When MgCdAlGa3O8 (space group No. 160) is calculated with DFT (LDA) (remark: doubtful), the hole effective mass mh* harmonically averaged over directions is 1.135 m_0.

When ordered SnSe1.25S0.75 (space group No. 8) is calculated with PBE+D3 (remark: doubtful), the hole effective mass mh* harmonically averaged over directions is 0.748 m_0.

When CaZnTi2O6 (space group No. 123) is calculated with DFT-PBEsol (remark: doubtful), the hole effective mass mh* harmonically averaged over directions is 1.394 m_0.

We ran DFT-PBE on rhombohedral Al4C3 (space group R-3m) (+4.5% biaxial strain in the (0001) plane) and found that its hole effective mass mh* harmonically averaged over directions is 0.642 m_0, its energy relative to the unstrained structure is 54.40 meV atom⁻¹ and its mean in-plane stress σ∥ (positive = tensile) is 15.15 GPa.

We ran DFT-PBE on TiSi2O6 (space group C222) and found that its hole effective mass mh* harmonically averaged over directions is 2.149 m_0.

When GaAl2N3 (space group No. 156) (+1.5% biaxial strain in the (10-10) plane) is calculated with DFT (LDA) (remark: doubtful), the hole effective mass mh* harmonically averaged over directions is 0.564 m_0.

We ran DFT-PBE on a two-dimensional structure of MnSb2Se2Te2 and found that its hole effective mass mh* harmonically averaged over directions is 0.373 m_0 and its largest single-site spin moment (m_max) is 4.247 μB.

When AgBiO2 (space group R-3m) (+1.5% biaxial strain in the (0001) plane) is calculated with PBE+D3(BJ), the hole effective mass mh* harmonically averaged over directions is 1.511 m_0, the energy relative to the unstrained structure is 2.686 meV atom⁻¹ and the mean in-plane stress σ∥ (positive = tensile) is 1.534 GPa.

We ran DFT-PBEsol on NaAsSeTe (space group No. 160) (remark: doubtful) and found that its hole effective mass mh* harmonically averaged over directions is 0.451 m_0.

When TiGeO4 (space group No. 47) (+2% uniaxial strain along [100], other dimensions held) is calculated with PW91, the hole effective mass mh* harmonically averaged over directions is 1.743 m_0.

When fluorite CaF2 (-1% biaxial strain in the (001) plane) is calculated with DFT-PBEsol, the hole effective mass mh* harmonically averaged over directions is 1.919 m_0.

When KLaMg2O4 (space group No. 123) (-3% biaxial strain in the (001) plane) is calculated with DFT-PBEsol (remark: doubtful), the hole effective mass mh* harmonically averaged over directions is 1.051 m_0.

When wurtzite BP (-1% biaxial strain in the (0001) plane) is calculated with GFN1-xTB (tight binding), the hole effective mass mh* harmonically averaged over directions is 0.301 m_0, the energy relative to the unstrained structure is 3.282 meV atom⁻¹ and the mean in-plane stress σ∥ (positive = tensile) is -4.477 GPa.

We ran DFT (LDA) on cubic perovskite PbSnO3 (remark: doubtful) and found that its hole effective mass mh* harmonically averaged over directions is 1.492 m_0.

When GeSi11 (space group No. 5) (+0.75% shear strain between [100] and [010]) is calculated with DFT-PBEsol, the hole effective mass mh* harmonically averaged over directions is 0.206 m_0.

When Al4Ga3BN8 (space group No. 6) is calculated with DFT-PBE, the hole effective mass mh* harmonically averaged over directions is 0.686 m_0.

We ran vdW-DF-cx on cubic AlF3 (remark: doubtful) and found that its hole effective mass mh* harmonically averaged over directions is 2.734 m_0.

We ran DFT-PBE on Sn2Ge2SeTe3 (space group No. 8) (-1.6% uniaxial strain along [001]) (remark: doubtful) and found that its hole effective mass mh* harmonically averaged over directions is 0.140 m_0.

We ran LAK on ZrPb4Ge5 (space group No. 82) (remark: doubtful: the gap is so narrow that the bands may be inverted) and found that its hole effective mass mh* harmonically averaged over directions is 0.509 m_0.

When Hf2ZrSiO8 (space group No. 25) (on the lattice of Hf2ZrTiO8) is calculated with DFT-PBE (remark: doubtful), the hole effective mass mh* harmonically averaged over directions is 2.140 m_0.

We ran PBE+D3(BJ) on ordered WS1.75Se0.25 (space group No. 8) and found that its hole effective mass mh* harmonically averaged over directions is 0.664 m_0.

When rock-salt CsF (space group Fm-3m) is calculated with DFT (LDA), the hole effective mass mh* harmonically averaged over directions is 1.788 m_0.

We ran LDA+U on a sheet of CdH2O2 (remark: doubtful) and found that its hole effective mass mh* harmonically averaged over directions is 1.187 m_0.

When Sn2SiGeO8 (space group Immm) (-2.25% biaxial strain in the (001) plane, other dimensions held) is calculated with DFT-PBEsol, the hole effective mass mh* harmonically averaged over directions is 1.326 m_0, the energy relative to the unstrained structure is 24.81 meV atom⁻¹ and the mean in-plane stress σ∥ (positive = tensile) is -17.44 GPa.

We ran DFT-PBEsol on KHP2O6 (space group No. 155) (remark: doubtful) and found that its hole effective mass mh* harmonically averaged over directions is 1.429 m_0.

We ran DFT-PBEsol on ordered Ge0.5Si0.5O2 (space group No. 150) (remark: doubtful) and found that its hole effective mass mh* harmonically averaged over directions is 2.152 m_0.

When Hf2ZrTiO8 (space group No. 111) (+2.4% biaxial strain in the (001) plane, other dimensions held) is calculated with DFT-PBEsol (remark: doubtful), the hole effective mass mh* harmonically averaged over directions is 2.481 m_0.

We ran DFT-PBEsol on K2AuAs (space group No. 63) (-2% biaxial strain in the (001) plane) (remark: doubtful) and found that its hole effective mass mh* harmonically averaged over directions is 1.192 m_0.

We ran PBE+D3(BJ) on WSSe (space group No. 156) and found that its hole effective mass mh* harmonically averaged over directions is 0.832 m_0.

When rutile ZnF2 (space group No. 136) (+3% uniaxial strain along [001], other dimensions held) is calculated with DFT-PBEsol (remark: doubtful), the hole effective mass mh* harmonically averaged over directions is 1.745 m_0.

We ran DFT-r2SCAN on CsPt2Se3 (space group R-3m) (on the lattice of CsPt2S3) (remark: doubtful) and found that its hole effective mass mh* harmonically averaged over directions is 1.126 m_0.

We ran DFT-PBE on LaY2LuO6 (space group No. 8) (+0.75% biaxial strain in the (100) plane) (remark: doubtful) and found that its hole effective mass mh* harmonically averaged over directions is 2.774 m_0.